Q: What does Stillinger-Weber (force field) give for a sheet of WMoTeSe3?
A: The mixing enthalpy ΔH_mix with respect to WMoTe4 and WMoSe4 in the same 2D structure is 41.55 meV per atom.

Task: estimate the vdW-DF-cx result for a sheet of WMoTe2Se2 (remark: doubtful: it includes the strain energy of another functional's geometry).
Answer: mixing enthalpy ΔH_mix with respect to WMoTe4 and WMoSe4 in the same 2D structure 10.73 meV per atom